DFT results

We ran r2SCAN+D3(BJ)-ATM on LuGaB2O5N (P1) (middle pair) (remark: doubtful: it includes the strain energy of another functional's geometry) and found that its pair interaction energy (negative = attractive) is 0.029 eV.